## monoclinic ZnCu2GeTe3S (space group Cm, monoclinic)
r²SCAN+rVV10 results
elastic modulus c44: 38.8 GPa
elastic modulus c55: 39.7 GPa
elastic modulus c66: 18.4 GPa
elastic modulus c15: -1.3 GPa
elastic modulus c25: 0.9 GPa
elastic modulus c35: -0.1 GPa

## monoclinic Li2NiSnP2O8 (space group P21/m, monoclinic)
r²SCAN+U results
shortest P–O bond length: 1.52 Å
shortest Li–O bond length: 1.89 Å
shortest Ni–O bond length: 2.05 Å
shortest Sn–O bond length: 2.31 Å

## orthorhombic Cd2CaLiF8 (space group Pmmm, orthorhombic)
HSE06 hybrid DFT results
magnitude of the largest F magnetic moment within atomic spheres: 0.33 μB

## hexagonal Al3RuY8 (space group P63mc, hexagonal)
r2SCAN meta-GGA results
shortest Y–Ru bond length: 2.78 Å
shortest Y–Al bond length: 3.01 Å

## LaNiIr2Al4 (space group R-3m)
r2SCAN meta-GGA results
average Bader volume per La atom: 24.7 Å^3
average Bader volume per Ni atom: 14.1 Å^3
average Bader volume per Ir atom: 32.3 Å^3
average Bader volume per Al atom: 8.3 Å^3

## monoclinic Ra4RbO5 (space group C2/m, monoclinic)
r2SCAN meta-GGA results
magnetization: 0.050 T
Fermi-level spin polarization: -100 %

## TaV3C (space group Pnma)
r2SCAN meta-GGA results
shortest V–C bond length: 2.18 Å
shortest Ta–C bond length: 2.39 Å

## triclinic C11H21O2P (space group P-1, triclinic)
r²SCAN+rVV10 results
elastic modulus c24: -1.6 GPa
elastic modulus c25: -0.9 GPa
elastic modulus c26: -1.2 GPa
elastic modulus c34: -1.9 GPa
elastic modulus c35: -2.3 GPa
elastic modulus c36: 1.9 GPa

## BaCe2ZnN4 (space group Cmcm)
r²SCAN shifted to the HSE06 gap results
theoretical blueshift of the absorption onset from the bandgap: 0.23 eV
direct-transition absorption onset at α = 10 × 10⁴ cm⁻¹: 2.71 eV
direct absorption coefficient at 589 nm: 0.00 per μm
η_max of an ideal 0.5 μm thick solar cell (direct transitions only): 12.9 %

## triclinic NpCaLi2Br8 (space group P-1, triclinic)
HSE06 hybrid DFT results
theoretical Eg (direct): 2.90 eV

## monoclinic MnPbAg2Br8 (space group P2/m, monoclinic)
r²SCAN+U+rVV10 results
abs(CQ) for Mn: 13.0 MHz
highest Mn NQR frequency: 3.66 MHz

## CeMg2Ni9 (space group R-3m)
r2SCAN meta-GGA results
ρλ product along the least favorable axis: 23.3 ×10⁻¹⁶ Ω m²
current spin polarization: 29 %

## tetragonal IrRuHf2 (space group P4/mmm, tetragonal)
r2SCAN meta-GGA results
ħω_p (intraband, unscreened): 5.31 eV
lowest unscreened intraband plasma energy over electric-field directions: 4.05 eV
lowest plasmon excitation energy: 15.79 eV
opaque-surface solar absorptance α_sol: 44 %
T_vis of a 10 nm film: 32 %
hyperbolic window width: 0.00 eV

## triclinic C7H5ClN4 (space group P-1, triclinic)
r²SCAN+rVV10 shifted to the HSE06 gap results
refractive index n (λ → ∞): 1.83
high-frequency dielectric constant: 3.34
real refractive index (589 nm): 1.88
birefringence Δn at long wavelengths: 0.570
Δn at 589 nm: 0.649
Vd: 19

## tetragonal CaAgCs2F6 (space group P4/mmm, tetragonal)
r2SCAN meta-GGA results
average Bader volume per Cs atom: 31.8 Å^3
average Bader volume per Ag atom: 14.5 Å^3
average Bader volume per Ca atom: 11.5 Å^3
average Bader volume per F atom: 15.0 Å^3

## monoclinic MnCdKCl6 (space group C2/c, monoclinic)
r²SCAN+U+rVV10 results
EFG Vzz (Mn): -3.82 ×10²¹ V/m²
asymmetry parameter of the electric field gradient at Mn: 0.08
abs(CQ) for Mn: 30.5 MHz
highest Mn NQR frequency: 9.13 MHz